Task: estimate the r2SCAN+rVV10 with HSE06 band edges result for a H interstitial defect (H_i) in rocksalt CaSe (Fm-3m, cubic) (in the growth that favours it most).
Answer: defect formation energy at mid-gap 2.25 eV